Computed values

PET-MAD-S 1.6+D3(BJ) (machine-learned potential) predicts that Zn2SSe in No. 115 (remark: without LO-TO splitting) has a maximum zone-center phonon frequency (no LO-TO splitting) of 290 1/cm.